Simulation summary

CsRhSe2 (space group R3m, #160) by HSE06 -> calculated smallest direct gap 1.998 eV, direction-averaged hole mass mh (harmonic mean) 1.369 mₑ